Computed values

At the HSE06 hybrid DFT level, AlGa2BAs4 (010) (Cm) (slab thickness = 7.7 Å) shows a theoretical VBM–CBM gap of 1.4 eV.